Calculations on an O atom (bonded to 1 Ga and 2 Zn; 2.66 Å from the defect) at interstitial H (charge -1; as H on metal; nearest metals Ga at 1.6 Å, Zn at 2.2 Å, Zn at 2.8 Å, Ga at 2.9 Å and Ga at 3.0 Å) in amorphous Ga-Zn mixed oxide with a molar Ga-to-Zn ratio of 5:1 with r2SCAN (remark: such values missed their lab check; a learned potential made the glass; usually not the lowest form at this charge) yield a quadrupole coupling C_Q of ¹⁷O of 5.61 MHz and a field-gradient asymmetry η of 0.27.

Calculations on an O atom (bonded to 4 In; 3.35 Å from the defect) at an O vacancy (charge 0; the missing O was bonded to 3 In and 1 Ga; nearest metals Ga at 1.7 Å, In at 1.9 Å, In at 2.4 Å, In at 2.9 Å and In at 3.5 Å) in amorphous In-Ga-Zn oxide (In:Ga:Zn = 10:1:1) with HSE06 on r2SCAN geometries (remark: such values missed their lab check; a learned potential made the glass; the sign means little, as η is near 1) yield a quadrupole coupling C_Q of ¹⁷O of -2.67 MHz.

Calculations on an O atom (bonded to 4 Zn; 3.64 Å from the defect) at interstitial H (charge +1; as a hydroxyl; nearest metals Zn at 2.5 Å, Zn at 2.5 Å, In at 2.6 Å, Zn at 2.9 Å and Zn at 2.9 Å) in amorphous In-Zn mixed oxide with a molar In-to-Zn ratio of 1:1 with HSE06 on r2SCAN geometries (remark: such values missed their lab check; a learned potential made the glass) yield a quadrupole coupling C_Q of ¹⁷O of 2.37 MHz.

Calculations on an O atom (bonded to 1 In and 2 Ga; 2.38 Å from the defect) at an O vacancy (charge 0; the missing O was bonded to 3 Ga; nearest metals Ga at 1.5 Å, In at 2.2 Å, Ga at 2.8 Å, Ga at 2.9 Å and Ga at 3.4 Å) in amorphous In-Ga mixed oxide with a molar In-to-Ga ratio of 1:2 with LAK on r2SCAN geometries (remark: such values missed their lab check; a learned potential made the glass) yield a quadrupole coupling C_Q of ¹⁷O of 4.67 MHz.

Calculations on an O atom (bonded to 1 Ga and 2 Zn; to 1 Ga and 3 Zn without the defect; 3.02 Å from the defect) at an O vacancy holding one H (charge -1; as H on metal; the missing O was bonded to 1 Ga and 3 Zn; nearest metals Zn at 1.8 Å, Zn at 1.9 Å, Zn at 1.9 Å, Ga at 2.3 Å and Zn at 3.2 Å) in amorphous Ga-Zn mixed oxide with a molar Ga-to-Zn ratio of 1:2 with r2SCAN (remark: such values missed their lab check; a learned potential made the glass; metals trap two of the electrons, and in HSE06 such forms are almost never as stable as charge +1) yield a quadrupole coupling C_Q of ¹⁷O of 4.38 MHz and a field-gradient asymmetry η of 0.55.

Calculations on an O atom (bonded to 1 In and 2 Ga; 3.13 Å from the defect) at an O vacancy (charge 0; the missing O was bonded to 1 In and 2 Ga; nearest metals In at 1.5 Å, Ga at 1.8 Å, Ga at 2.5 Å, Ga at 3.0 Å and Ga at 3.6 Å) in amorphous In-Ga oxide (In:Ga = 1:1) with r2SCAN (remark: such values missed their lab check; a learned potential made the glass) yield a quadrupole coupling C_Q of ¹⁷O of 4.42 MHz and a field-gradient asymmetry η of 0.32.

Calculations on an O atom (bonded to 2 In and 2 Zn; 2.92 Å from the defect) at an O vacancy holding one H (charge -1; as H on metal; the missing O was bonded to 1 In and 3 Zn; nearest metals Zn at 2.0 Å, Zn at 2.2 Å, In at 2.2 Å, Zn at 2.4 Å and Zn at 3.2 Å) in a-In–Ga–Zn–O with cation ratio In:Ga:Zn = 2:1:3 with LAK on r2SCAN geometries (remark: such values missed their lab check; a learned potential made the glass; it may ionize in a larger cell; metals trap two of the electrons, and in HSE06 such forms are almost never as stable as charge +1; the sign means little, as η is near 1) yield a quadrupole coupling C_Q of ¹⁷O of 2.26 MHz.

With LAK on r2SCAN geometries, we obtain for an O atom (bonded to 4 Zn; 3.50 Å from the defect) at an O vacancy with one H 2.4 Å away (charge -1; as H on metal; the missing O was bonded to 2 In and 2 Zn; the metals nearest to the vacant site are In at 1.8 Å, Zn at 2.2 Å, In at 2.4 Å, Zn at 2.4 Å and Zn at 3.5 Å) in amorphous In-Zn oxide (In:Zn = 1:2) (remark: such values missed their lab check; a learned potential made the glass; it may ionize in a larger cell; metals trap two of the electrons, and in HSE06 such forms are almost never as stable as charge +1) a quadrupole coupling C_Q of ¹⁷O of 3.62 MHz.

Calculations on an O atom (bonded to 3 Ga; 3.87 Å from the defect) at interstitial H (charge +1; as a hydroxyl; nearest metals Ga at 2.4 Å, Zn at 2.5 Å, Zn at 2.6 Å, Ga at 2.8 Å and Ga at 3.1 Å) in amorphous Ga-Zn mixed oxide with a molar Ga-to-Zn ratio of 2:1 with HSE06 on r2SCAN geometries (remark: such values missed their lab check; a learned potential made the glass) yield a quadrupole coupling C_Q of ¹⁷O of 6.55 MHz.

With LAK on r2SCAN geometries, we obtain for an O atom (bonded to 2 In and 1 Ga; 2.89 Å from the defect) at an O vacancy holding two H (charge 0; as two H on metals; the missing O was bonded to 2 In and 1 Ga; nearest metals Ga at 1.9 Å, In at 2.0 Å, In at 2.1 Å, In at 3.4 Å and In at 3.8 Å) in amorphous In-Ga mixed oxide with a molar In-to-Ga ratio of 2:1 (remark: such values missed their lab check; a learned potential made the glass; the structure isn't a minimum in HSE06; includes a lasting rearrangement of the glass) a quadrupole coupling C_Q of ¹⁷O of -4.36 MHz.

Calculations on an O atom (bonded to 3 Ga at 1.85 to 1.94 Å) in amorphous In-Ga mixed oxide with a molar In-to-Ga ratio of 1:5 (pristine, quenched model 3) with HSE06 on r2SCAN geometries (remark: such values missed their lab check; a learned potential made the glass) yield a quadrupole coupling C_Q of ¹⁷O of 6.32 MHz.

Calculations on an O atom (bonded to 2 In and 1 Ga at 1.83 to 2.10 Å) in a-In–Ga–Zn–O with cation ratio In:Ga:Zn = 2:3:1 (pristine, quenched model 4) with r2SCAN (remark: such values missed their lab check; a learned potential made the glass) yield a quadrupole coupling C_Q of ¹⁷O of 5.65 MHz and a field-gradient asymmetry η of 0.42.

With r2SCAN, we obtain for an O atom (bonded to 4 In and 1 Zn at 2.11 to 2.47 Å) in amorphous In-Zn oxide (In:Zn = 5:1) (defect-free, quenched sample 3) (remark: such values missed their lab check; a learned potential made the glass) a quadrupole coupling C_Q of ¹⁷O of -2.61 MHz and a field-gradient asymmetry η of 0.12.

Calculations on an O atom (bonded to 1 In, 1 Ga and 2 Zn; 3.19 Å from the defect) at interstitial H (charge +1; as a hydroxyl; nearest metals Zn at 2.4 Å, Zn at 2.5 Å, Zn at 2.5 Å, Zn at 2.7 Å and In at 3.2 Å) in a-In–Ga–Zn–O with cation ratio In:Ga:Zn = 1:1:4 with LAK on r2SCAN geometries (remark: such values missed their lab check; a learned potential made the glass) yield a quadrupole coupling C_Q of ¹⁷O of -2.51 MHz.

With HSE06 on r2SCAN geometries, we obtain for an O atom (bonded to 1 In, 1 Ga and 2 Zn; 2.95 Å from the defect) at an O vacancy holding one H (charge +1; as H on metal; the missing O was bonded to 2 Ga and 1 Zn; nearest metals Ga at 1.7 Å, Zn at 2.1 Å, Ga at 2.8 Å, Zn at 2.9 Å and In at 3.4 Å) in a-In–Ga–Zn–O with cation ratio In:Ga:Zn = 2:1:2 (remark: such values missed their lab check; a learned potential made the glass; includes a lasting rearrangement of the glass; the sign means little, as η is near 1) a quadrupole coupling C_Q of ¹⁷O of 2.53 MHz.

With LAK on r2SCAN geometries, we obtain for an O atom (bonded to 2 Ga and 1 Zn; 3.48 Å from the defect) at an O vacancy (charge +2; the missing O was bonded to 1 In, 1 Ga and 1 Zn; nearest metals Zn at 2.4 Å, Ga at 2.8 Å, In at 2.9 Å, Ga at 3.1 Å and Ga at 3.2 Å) in a-In–Ga–Zn–O with cation ratio In:Ga:Zn = 1:2:1 (remark: such values missed their lab check; a learned potential made the glass) a quadrupole coupling C_Q of ¹⁷O of 4.15 MHz.